According to hybrid DFT (HSE06), an ultrathin sheet of molybdenum ditelluride (two monolayers in the same orientation, tellurium above tellurium) has a theoretical minimum direct band gap of 1.611 eV.

According to HSE06@PBE, a sheet of WS2 (two layers, parallel, S over S) has a theoretical minimum direct band gap of 2.453 eV.

At the DFT (LDA) level, an ultrathin sheet of lead iodide (bilayer, one layer rotated by 180°, I over deeper-lying I) shows a theoretical minimum direct band gap of 2.329 eV.

At the HSEsol level, a sheet of InSe (two layers, parallel, Se over Se) shows a theoretical minimum direct band gap of 1.952 eV.

At the DFT (r2SCAN) level, a sheet of CdCl2 (two layers, turned 180°, Cl over Cd) shows a theoretical minimum direct band gap of 4.440 eV.

According to PW91, an ultrathin sheet of platinum diselenide (two monolayers in the same orientation, selenium above selenium) has a theoretical minimum direct band gap of 0.987 eV.

According to rev-vdW-DF2, an ultrathin sheet of tungsten ditelluride (bilayer, one layer rotated by 180°, Te directly above W) has a theoretical minimum direct band gap of 1.067 eV.

According to DFT (PBE), an ultrathin sheet of ZrSSe has a theoretical minimum direct band gap of 1.238 eV.

At the HSE06@PBE level, a sheet of In2SeS shows a theoretical minimum direct band gap of 2.551 eV.

According to LDA (VWN), an ultrathin sheet of indium monosulfide (bilayer, one layer rotated by 180°, S directly above In) has a theoretical minimum direct band gap of 1.252 eV.

According to PBE+D3(BJ), a sheet of ZrS2 (two layers, parallel, S over Zr) has a theoretical minimum direct band gap of 1.644 eV.

According to HSEsol, an ultrathin sheet of ordered In₀.₅Ga₀.₅Se (bilayer, one layer rotated by 180°, Se directly above In) has a theoretical minimum direct band gap of 1.844 eV.

According to HSE06@PBE, an ultrathin sheet of InGaSSe (bilayer, 180° twist, Se above a hollow site) has a theoretical minimum direct band gap of 1.858 eV.

According to HSEsol, an ultrathin sheet of cadmium fluoride (bilayer, parallel stacking, F above subsurface F) has a theoretical minimum direct band gap of 5.425 eV.

According to r2SCAN+D4, a sheet of BiSbSTe2 (two layers, turned 180°, Te over Sb) has a theoretical minimum direct band gap of 0.803 eV.

At the DFT (LDA) level, a sheet of SnSe2 (two layers, parallel, Se over Se) shows a theoretical minimum direct band gap of 0.922 eV.

According to PBE+D3(BJ), an ultrathin sheet of ScBiSe₂Te (double layer, 180° relative rotation, Te over a deeper Se site) (remark: doubtful: the gap is so narrow that the bands may be crossed or inverted) has a theoretical minimum direct band gap of 0.291 eV.

At the hybrid DFT (HSE06) level, an ultrathin sheet of bismuth selenide (bilayer, one layer rotated by 180°, Se directly above Bi) shows a theoretical minimum direct band gap of 1.011 eV.

According to HSE06@PBE, a sheet of InGaSeTe (two layers, turned 180°, Se over Te) has a theoretical minimum direct band gap of 0.705 eV.

According to HSE06@PBE, an ultrathin sheet of Bi₂SeTe₂ (bilayer, one layer rotated by 180°, Te directly above Se) has a theoretical minimum direct band gap of 1.149 eV.

At the PBE+D3(BJ) level, an ultrathin sheet of tin disulfide (bilayer, 0° twist, S atop Sn) shows a theoretical minimum direct band gap of 1.588 eV.

According to LAK, an ultrathin sheet of Bi₂Se₂Te (bilayer, one layer rotated by 180°, Se directly above Te) has a theoretical minimum direct band gap of 1.289 eV.

At the HSE06@PBE level, an ultrathin sheet of ZrAsBr (2L, θ = 180°, As atop As) shows a theoretical minimum direct band gap of 1.651 eV.

At the hybrid DFT (HSE06) level, an ultrathin sheet of gallium selenide shows a theoretical minimum direct band gap of 3.049 eV.

According to PW91, an ultrathin sheet of SnBiSbTe₄ (bilayer, 0° twist, Te atop Sb) has a theoretical minimum direct band gap of 0.558 eV.

At the LDA (VWN) level, an ultrathin sheet of SnSiCS shows a theoretical minimum direct band gap of 1.103 eV.

According to PBE+D3(BJ), an ultrathin sheet of tungsten diselenide (two monolayers in the same orientation, selenium above selenium) has a theoretical minimum direct band gap of 1.663 eV.

At the hybrid DFT (HSE06) level, an ultrathin sheet of InSbSe₂Te (bilayer, parallel stacking, Te above subsurface Se) (remark: doubtful: the step to a band edge, which was taken from another method's bands, may not hold here) shows a theoretical minimum direct band gap of 0.766 eV.

At the HSE06@PBE level, an ultrathin sheet of platinum dioxide (2L, θ = 180°, O atop O) shows a theoretical minimum direct band gap of 3.528 eV.

At the DFT (PBEsol) level, an ultrathin sheet of ordered In₀.₅Ga₀.₅S shows a theoretical minimum direct band gap of 2.051 eV.

According to PBE+D3(BJ), an ultrathin sheet of BiSbTe₃ (bilayer, parallel stacking, Te above subsurface Te) has a theoretical minimum direct band gap of 0.480 eV.

At the hybrid DFT (HSE06) level, an ultrathin sheet of BiSbSeTe₂ (two monolayers in the same orientation, tellurium above tellurium) shows a theoretical minimum direct band gap of 1.067 eV.